Q: What does r²SCAN give for a Hf_{Zr} center in ScZr2Al (P4/mmm) (Hf doping level: 6.25%)?
A: The cell parameter a is 4.372 Å, the lattice constant c is 4.382 Å, the mean dopant–neighbour distance over the 12 closest atoms is 3.085 Å and the volume change per atom is -0.189 %.

Task: estimate the vdW-DF-cx result for a Cu_{Cr} center in Cr2Ir (Fd-3m) (1-in-16 replacement) (remark: doubtful: it includes the strain energy of another functional's geometry).
Answer: energy of substitution 1.16 eV

Q: What does mBEEF give for Ti3TaAl2N2 (P3m1)?
A: The DOS within ~0.4 eV of EF is 0.404 states/eV per atom.

Q: What does r²SCAN give for FeIr2 (C2/m) (remark: not the ground state; doubtful)?
A: The V/N is 13.7 Å³ per atom.

Task: estimate the MACE-MPA-0 (machine-learned potential) result for ordered Ba0.5Sr0.5Cl2 (R-3m).
Answer: elastic stiffness c44 16.28 GPa, isotropic Poisson ratio (VRH) 0.328, longitudinal wave velocity of the polycrystalline aggregate 3.729 km/s, shear sound speed (polycrystalline) 1.888 km/s and Debye temperature from elastic constants 199.6 K

Q: What does r²SCAN give for an Al_{B} center in La2RhNiB2N2 (P-4m2) (Al doping level: 12.5%)?
A: The cell parameter a is 3.797 Å, the lattice constant c is 7.691 Å, the avg. dopant–NN distance is 1.832 Å and the volume change per atom is 2.897 %.

Q: What does r2SCAN+SOC give for the (100) surface plane of TaMo3 (P4/nmm) (9.5 Å thick layer)?
A: The workfunction is 3.96 eV.

Q: What does HSE give for LaPdCuSn2 (P4/nmm)?
A: The DOS within ~0.2 eV of EF is 0.336 states/eV per atom.

Task: estimate the GGA-PBEsol result for ZrTi2Fe3 (P4/mmm).
Answer: formation enthalpy -0.36 eV/atom

Q: What does r²SCAN give for the (110) surface plane of Cs2NaTiBr6 (Fm-3m) (15.4 Å thick layer) (remark: doubtful: the run may have ended in a false, metastable or unconverged electronic or spin state)?
A: The workfunction is 4.68 eV.

Task: estimate the r2SCAN+D3(BJ) result for a sheet of Sb6S4Te5 (C2/m) (layer count 2).
Answer: ionisation energy 5.33 eV

Task: estimate the GGA-PBEsol result for a v_{Sc} (q = 0) center (8-fold site) in Sc4PdAg3 (P4/mmm) (32-atom simulation cell, with respect to the elemental phases).
Answer: energy of formation 2.10 eV

Task: estimate the r²SCAN result for a v_{Ge} (q = 0) center (site 3 of 5) in Zr4AlGe7 (C2) (48-atom simulation cell, with respect to the elemental phases).
Answer: energy of formation 1.44 eV

Task: estimate the GGA-PBEsol result for the (100) surface plane of Si2CSn (Fmm2) (9.2 Å thick layer).
Answer: electron affinity (EA) 4.22 eV

Q: What does mBEEF give for a neutral Ge vacancy (next to 1 Ge and 3 Si) in Ge4Si9C (Cm) (28-atom cell, from the pure elements) (remark: doubtful: it includes the strain energy of another functional's geometry)?
A: The energy of formation is 3.10 eV.

Task: estimate the GGA-PBEsol result for a Sn_{Ti} center (site 1 of 2) in HfTi2NbN4 (P4mm) (1-in-8 replacement).
Answer: energy of substitution 6.51 eV

Task: estimate the LDA result for Co5Ge3 (P63/mcm).
Answer: total magnetic moment per atom 0.34 μB/atom

Task: estimate the LDA result for the (110) surface plane of Mg2Rh (Cmcm) (12.4 Å thick layer) (remark: doubtful: it includes the strain energy of another functional's geometry).
Answer: surface formation energy 1.51 J/m2

Task: estimate the GGA-PBEsol result for the (101) surface of Ta3NbMn2 (P4/mmm) (11.7 Å film).
Answer: workfunction 4.12 eV

As measured, VPt3 (phase not stated) has an ordered moment of 1 μB (for V, 1.7 K, atomically ordered).
Task: estimate the GGA-PBEsol result for VPt3 (P63/mmc).
Answer: DOS within ~0.2 eV of EF 1.216 states/eV per atom, largest on-site spin moment 0.000 μB and spin polarization around the Fermi energy 15.38 %

Q: What does mBEEF give for a Se_{As} center (site 2 of 3) in In5AlN3As3 (Cm) (1-in-9 replacement)?
A: The DOS within ~0.4 eV of EF is 0.085 states/eV per atom.

Q: What does PET-MAD-S 1.6 (machine-learned potential) give for AgTlS2 (C2/m)?
A: The compression modulus is 68 GPa.

Q: What does r²SCAN give for the (10-10) surface plane of BaPt2In (P63/mmc) (4.0 Å thick layer)?
A: The surface formation energy is 1.07 J/m2.

Q: What does HSE give for a Pb_{Ga} center (site 1 of 2) in ordered In0.75Ga0.25As (Cm) (1-in-6 replacement) (remark: doubtful: it includes the strain energy of another functional's geometry)?
A: The energy of substitution is 1.26 eV.